SG4 run on As1 Bi3 Ge2 Zn2 (C2), with the lattice vectors of Zn2Sn2Bi3As finished: calculated band gap = 0.00 eV
LDA run on Li1 S1 Tl1 (P3m1), shear strain of +2.25% between the [0001] and [1-100] directions finished: calculated band gap = 1.23 eV
r2SCANh run on Be1 S4 Zn3 (P3m1) finished: calculated band gap = 3.89 eV
SCAN0 run on wurtzite ZnS (P63mc) finished: calculated band gap = 4.43 eV [measured: band gap 3.91 eV (2H, 2 K, gap at Gamma)]
vdW-DF-cx run on Ga3AlP3As (R3m) finished: calculated band gap = 1.49 eV
HSE06 run on Ba2 Br1 Li1 O2 (R-3m), with the lattice vectors of Sr2LiO2Br finished: calculated band gap = 4.55 eV
HSE06 run on Ag1 Al3 (C2/c) finished: calculated band gap = 0.00 eV
DD-r2SCANH+SOC run on Hf2NbV5S12 (P1), +2.4% biaxial strain in the (001) plane finished: calculated band gap = 1.16 eV
HSE06+D3(BJ) run on Hf1 S6 Ti2 (P-31m), -1% biaxial strain parallel to (0001) finished: calculated band gap = 0.71 eV
MS2 run on Al1 Ca1 Cu2 S4 (I-42m), with the lattice vectors of CaAg2AlS4 finished: calculated band gap = 0.00 eV
HSE06 run on Hg1 Pb3 S6 Sn2 (C2/m) finished: calculated band gap = 0.76 eV
PBEsol run on Bi2 La3 P1 Sb1 Y1 (Pm) finished: calculated band gap = 0.00 eV